Calculated properties

With PBEsol, we obtain for Ce_Ga in beta-Ga2O3 (octahedral Ga site, charge +1) a distance from Ce to O (the 3 nearest O) of 2.15 Å, a stretching force constant between Ce and O (the 3 nearest O) of 9.3 eV/Å², a distance from Ce to O (the 4th nearest O) of 2.27 Å, a stretching force constant between Ce and O (the 4th nearest O) of 5.7 eV/Å², a distance from Ce to O (the 5th to 6th nearest O) of 2.30 Å and a stretching force constant between Ce and O (the 5th to 6th nearest O) of 4.6 eV/Å².